First-principles data

Ba4PdSb2 in I-42d by r2SCAN+rVV10 => volume 39 Å³ per atom
LuHf7NiRh4Ir3Bi8 in R3m by Meep, on r2SCAN with the gap of HSE06 => wire-grid extinction ratio at 365 nm 55.8 dB, wire-grid transmittance at 365 nm 58 %
Ti2NbC2 in C2/c by anisotropic Eliashberg theory in r2SCAN => superconducting temperature by anisotropic Eliashberg theory in r2SCAN, with any correction for spin-orbit coupling 1.0 K
BaMg2Bi2 in P-3m1, temperature: 900, bands: hse06, carriers: holes, doping: 19 by phonons at Γ and the response to a field (r2SCAN) => static permittivity, as AMSET was given it 16.4, polar phonon's effective energy 18 meV